AgCd2TeO6 (P1); r²SCAN; hole mass (at 17° from a): 2.1 m_e; hole mass (at 11° from b): 5.1 m_e; hole mass (at 13° from the normal to the ab plane): 23 m_e
La7Ta3W4O30 (P-1, No. 2); r²SCAN; hole mass (at 11° from [110]): 3.8 m_e; hole mass (at 13° from [1−10]): 10 m_e; hole mass (at 6° from the normal to the ab plane): 20 m_e
AuGeP (R3m, No. 160); r²SCAN; hole mass (in the ab plane): 0.40 m_e; hole mass (along c): 0.26 m_e
Li2NdReN4 (Pmn21, No. 31); r²SCAN; hole mass (along b): 0.75 m_e; hole mass (along a): 0.82 m_e; hole mass (along c): 6.1 m_e
ordered K0.625Na0.375Br (R-3m, No. 166); r2SCAN+rVV10; hole mass (in the ab plane): 3.0 m_e; hole mass (along c): 3.0 m_e
K3GdP2 (Ibam); r2SCAN+rVV10; hole mass (along c): 0.50 m_e; hole mass (along a): 2.8 m_e; hole mass (along b): 22 m_e
Mn4Si5O15 (P-1, No. 2); r2SCAN+U; hole mass (at 16° from b): 9.5 m_e; hole mass (at 13° from a): 13 m_e
La2SiO4(CO3) (P-1, No. 2); r²SCAN; hole mass (at 19° from [111]): 1.4 m_e; hole mass (at 8° from [1−10]): 4.6 m_e; hole mass (at 21° from c): 6.4 m_e
KMoF6 (Immm, No. 71); r2SCAN+U; hole mass (along c): 41 m_e
InSiS3 (C2/m); r2SCAN+rVV10; hole mass (along b): 1.3 m_e; hole mass (at 22° from c): 2.4 m_e; hole mass (at 18° from [101]): 4.4 m_e
C14H10BrN3O3 (P1); r2SCAN+rVV10; hole mass (at 9° from the normal to the ac plane): 2.1 m_e; hole mass (at 8° from a): 7.4 m_e; hole mass (at 9° from c): 18 m_e
Fr4HgP2 (R-3m, No. 166); r2SCAN+rVV10; hole mass (in the ab plane): 1.1 m_e; hole mass (along c): 1.1 m_e
TlCaMnBr5 (C2/c, No. 15); r2SCAN+U+rVV10; hole mass (at 8° from the normal to the bc plane): 2.6 m_e; hole mass (along b): 6.6 m_e; hole mass (at 8° from c): 18 m_e
ordered Cs0.5Rb0.5AlBr4 (R-3, No. 148); r2SCAN+rVV10; hole mass (in the ab plane): 8.7 m_e; hole mass (along c): 6.8 m_e
NaLi2SbBr6 (R3, No. 146); r2SCAN+rVV10; hole mass (in the ab plane): 2.2 m_e; hole mass (along c): 6.4 m_e
C5H8BF3N2 (P21/m); r2SCAN+rVV10; hole mass (along b): 1.1 m_e; hole mass (at 2° from a): 34 m_e
C10H12F2O2S (P21, No. 4); r2SCAN+rVV10; hole mass (at 5° from a): 3.1 m_e; hole mass (along b): 8.4 m_e; hole mass (at 5° from the normal to the ab plane): 10 m_e
RbAs4O6F (P6/mmm, No. 191); r2SCAN+rVV10; hole mass (in the ab plane): 4.7 m_e; hole mass (along c): 2.4 m_e
FeH2P3O10 (P21/c, No. 14); r2SCAN+U; hole mass (along b): 7.6 m_e; hole mass (at 13° from a): 22 m_e; hole mass (at 13° from the normal to the ab plane): 43 m_e
K2ThCl8 (C2/m); r2SCAN+rVV10; hole mass (at 6° from the normal to the bc plane): 3.2 m_e; hole mass (along b): 5.4 m_e; hole mass (at 6° from c): 14 m_e
ordered Mg0.25Cd0.75CO3 (R-3, No. 148); r²SCAN; hole mass (in the ab plane): 2.4 m_e
SrTh(CN2)3 (R3, No. 146); r²SCAN; hole mass (in the ab plane): 3.4 m_e; hole mass (along c): 0.85 m_e
Sr2ZnNpS5 (Cmc21, No. 36); r²SCAN; hole mass (along a): 1.9 m_e; hole mass (along c): 27 m_e
Rb3Nd(BO3)2 (P-3m1, No. 164); r²SCAN; hole mass (in the ab plane): 1.8 m_e
CeNp3O8 (Cmmm, No. 65); r²SCAN; hole mass (along c): 4.7 m_e; hole mass (along a): 5.2 m_e; hole mass (along b): 6.4 m_e
Fr2NpO3 (Cmc21); r2SCAN+rVV10; hole mass (along c): 2.1 m_e
Rb2Hg2Te2Se (C2/m, No. 12); r2SCAN+rVV10; hole mass (along b): 0.30 m_e; hole mass (at 7° from a): 2.7 m_e; hole mass (at 7° from the normal to the ab plane): 5.7 m_e
Mg3Sn(CO3)4 (R32, No. 155); r²SCAN; hole mass (in the ab plane): 6.1 m_e; hole mass (along c): 5.5 m_e
C12H10CuN2O8 (P-1, No. 2); r2SCAN+rVV10; hole mass (at 4° from a): 2.2 m_e; hole mass (at 4° from the normal to the ac plane): 22 m_e
magnesium silicofluoride (R-3, No. 148); r²SCAN; hole mass (in the ab plane): 12 m_e; hole mass (along c): 7.9 m_e
Rb4RuO4 (C2/m, No. 12); r²SCAN; hole mass (at 4° from the normal to the bc plane): 29 m_e; hole mass (along b): 44 m_e
NaGa3O2F6 (P-3m1, No. 164); r²SCAN; hole mass (in the ab plane): 10 m_e